Calculated properties

- hydroxylated (0001) surface of α-Al2O3 at a bridging OH coverage of 15.3 nm⁻², band of the O-H stretch of OH bonded to two Al (one mode per cell) at the reacting site after the step O-H* + RuCp2 → O-Ru(C5H5)* + CpH, computational cell 1.4 nm² in area: r²SCAN+rVV10 (remark: such values missed their lab check in r2SCAN+rVV10; the product may have lower forms) ω_harm 3809 cm⁻¹, anharmonic frequency (Morse estimate) 3623 cm⁻¹, harmonic frequency with H replaced by D 2771 cm⁻¹
- α-cristobalite SiO2(101) with a single-silanol density of 4.9 nm⁻², band of the skeletal bend at C bonded to O and Ru (mixed with the skeletal bend at Ru bonded to six C and O; bend of OH bonded to Ru and Si; the 3rd highest in wavenumber of 3 such; one mode per cell) at the reacting site after the step Ru(chd)(CO)3 → Ru(chd)(CO)2* + CO (chd = 1,3-cyclohexadiene), computational cell 1.6 nm² in area: r²SCAN+rVV10 (remark: such values missed their lab check in r2SCAN+rVV10; the product may have lower forms; less sure, as it couples to atoms that were held) ω_harm 446 cm⁻¹, harmonic frequency with H replaced by D 435 cm⁻¹
- CuAu-I ordered InGaAs2 [P-4m2, tetragonal], Be incorporated on the Ga sublattice (BeGa), In and Ga in alternate (001) planes (the real alloy is mostly random), charge -1, D2d symmetry, local vibrational mode: the 2nd highest of 2: RPBE at r²SCAN's lattice vibrational wavenumber in the harmonic approximation using a cell with 64 sites and a single k point 445 cm⁻¹
- GaAs, complex of Si incorporated on the Ga sublattice and S incorporated on the As sublattice (SiGa–SAs), charge 0, C3v symmetry, local vibrational mode: the highest of 3, shared by the defect's S and Si, 2-fold degenerate: DFT (r2SCAN) harmonic vibrational wavenumber 330 cm⁻¹, vibrational wavenumber in the harmonic approximation using a cell with 64 sites and a single k point 343 cm⁻¹, harmonic wavenumber ω for the ³⁴S-labeled defect (³⁴S replacing its own ³²S) 326 cm⁻¹, harmonic wavenumber for ²⁸Si → ³⁰Si isotopic substitution at the Si atom of the defect 329 cm⁻¹
- monoclinic ZrO2 [P21/c, monoclinic], complex of Si incorporated on the Zr sublattice and Al incorporated on the Zr sublattice (SiZr–AlZr), charge -1, C1 symmetry, local vibrational mode: the 3rd highest of 3: PBEsol at r²SCAN's lattice (remark: its lab check passed, but had no case like this; may lie within the host's longitudinal optical band) vibrational wavenumber in the harmonic approximation using a cell with 72 sites and a single k point 827 cm⁻¹
- (2×1)-reconstructed Si(100) surface with each dimer atom capped by a single H, band of the symmetric B-Cl stretch of Cl bonded to B (mixed with the Si-B stretch of B bonded to two Cl and Si; the higher in wavenumber of 2 such; one mode per cell) at the reacting site after the step Si-H* + BCl3 → Si-BCl2* + HCl, computational cell 1.2 nm² in area: DFT (PBEsol) (remark: the product may have lower forms) ω_harm 851 cm⁻¹
- adsorbate-free Mo(110), band of the C-C stretch of C bonded to three C and Ru (mixed with the antisymmetric deformation of CH3 bonded to C; one mode per cell) at the reacting site after the step Ru(dmbd)(CO)3 → Ru(dmbd)(CO)2* + CO* (dmbd = 2,3-dimethylbutadiene), computational cell 1.1 nm² in area: DFT (PBEsol) (remark: such values missed their lab check in r2SCAN+rVV10; the product may have lower forms) ω_harm 1376 cm⁻¹
- (001) facet of monoclinic HfO2 hydroxylated to 7.6 bridging OH sites per nm², band of the O-H stretch of hydrogen-bonded OH bonded to two Hf (3 modes per cell) at the reacting site before the step O-H* + MoO2Cl2 → O-MoO2Cl* + HCl, computational cell 1.1 nm² in area: rev-vdW-DF2 (remark: such values missed their lab check in r2SCAN+rVV10) harmonic freq. (intensity-weighted avg.) 3246 cm⁻¹
- bare Ir(111), band of the C-C stretch of CH bonded to two C and Pt (mixed with the bend of CH bonded to two C and Pt; bend of CH bonded to two C, Ir and Pt; the highest in wavenumber of 3 such; one mode per cell) at the reacting site after the step Pt(MeCp)Me3 → C9H15Pt* + H* (Pt(MeCp)Me3 dissociates at a C-H bond of the ring's methyl), 1.0 nm² cell: r²SCAN+rVV10 (remark: such values missed their lab check in r2SCAN+rVV10; the product may have lower forms) ω_harm 1430 cm⁻¹
- adsorbate-free Ru(0001), band of the symmetric C-H stretch of CH3 bonded to three Ru (2 modes per cell) at the reacting site before the step AlMe2* → AlMe* + Me* (earlier: AlMe3 monomer dissociates at its bond to Me), computational cell 1.0 nm² in area: rev-vdW-DF2 (remark: such values missed their lab check in r2SCAN+rVV10; one Me had left the Al atom beforehand, which the equation doesn't show; other bonds also changed, which the equation doesn't show) harmonic freq. (intensity-weighted avg.) 2685 cm⁻¹
- cubic BAs [F-43m, cubic], complex of an interstitial H atom and As on the B site (H_{i}–As_{B}), charge 0, C3v symmetry, local vibrational mode: the 2nd highest of 2, a bend or wag of H across its bond to As, 2-fold degenerate: PBEsol at r²SCAN's lattice vibrational wavenumber in the harmonic approximation using a cell with 64 sites and a single k point 937 cm⁻¹
- β-Ga2O3, complex of Si incorporated on the Ga sublattice and Be incorporated on the Ga sublattice (SiGa–BeGa), charge 0, at a 4-fold site of Ga, C1 symmetry, local vibrational mode: the 2nd highest of 4: HSE06 at r²SCAN's lattice (remark: its lab check passed, but had no case like this) harmonic vibrational wavenumber 883 cm⁻¹
- cubic Y2O3, complex of Ge incorporated on the Y sublattice and Al incorporated on the Y sublattice (GeY–AlY), charge -1, C1 symmetry, local vibrational mode: the 3rd highest of 3 found about its light atoms, mostly of atoms other than the defect's Al: RPBE at r²SCAN's lattice (remark: its lab check passed, but had no case like this; may lie within the host's longitudinal optical band) harmonic vibrational wavenumber 615 cm⁻¹
- amorphous InGaZnO4 with a surface OH density of 6.9 nm⁻², band of the O-H stretch of hydrogen-bonded OH bonded to Ga and In (one mode per cell) at the reacting site before the step O-H* + O-MoO2Cl* → (O)2MoO2* + HCl (earlier: MoO2Cl2 binds at O-H and loses Cl as HCl), computational cell 1.2 nm² in area: rev-vdW-DF2 (remark: such values missed their lab check in r2SCAN+rVV10; one small patch, and a learned potential made the glass) ω_harm 3228 cm⁻¹
- 4H-SiC, complex of Be incorporated on the Si sublattice and B incorporated on the Si sublattice (BeSi–BSi), 4H polytype, charge -1, C1 symmetry, local vibrational mode: the highest of 3, mainly a stretch of C-B: HSE06 at r²SCAN's lattice (remark: may lie within the host's longitudinal optical band) harmonic vibrational wavenumber 1020 cm⁻¹
- adsorbate-free W(110), band of the bend of CH bonded to two C and three W (mixed with the skeletal bend at CH bonded to two C and three W; bend of CH bonded to two C and two W; the 3rd highest in wavenumber of 3 such; one mode per cell) at the reacting site after the step RuCp2 → Ru(C5H5)* + C5H5*, computational cell 1.1 nm² in area: DFT (PBEsol) (remark: such values missed their lab check in r2SCAN+rVV10; the product may have lower forms) ω_harm 723 cm⁻¹